DFT results

Formula & Symmetry & Method & Remark & Result \\
\hline
Cu$_5$Sn$_4$(20$\bar{1}$) & C2, no. 5 & RPBE & on the CuSn side of (20−1), next to Cu & barrier to splitting gaseous H2 in RPBE 0.99 eV; transition-state energy for splitting H2 in RPBE 0.99 eV; energy of H2's fragments side by side in RPBE 0.59 eV \\
TaNi$_2$Pd(001) & P2$_1$/m, no. 11 & RPBE & on (001), next to Ta & barrier to splitting gaseous H2 in RPBE 0.34 eV; transition-state energy for splitting H2 in RPBE 0.34 eV \\
Co$_2$GaGe(100) & P2$_1$, no. 4 & RPBE & on (100), nearest to Co & barrier to splitting gaseous H2 in RPBE 0.05 eV \\
Ir$_6$InSn$_2$B$_3$(0001) & P$\bar{6}$2m, no. 189 & RPBE & on (0001), nearest to Ir & barrier to splitting gaseous H2 in RPBE 0.49 eV; transition-state energy for splitting H2 in RPBE 0.49 eV \\
NdMo$_6$As$_2$S$_6$(11$\bar{2}$0) & R$\bar{3}$, no. 148 & RPBE & on (11−20), next to As and Mo & barrier to splitting gaseous H2 in RPBE 0.27 eV; barrier to splitting adsorbed H2 in RPBE 0.50 eV; transition-state energy for splitting H2 in RPBE 0.27 eV; energy of H2's fragments side by side in RPBE 0.27 eV \\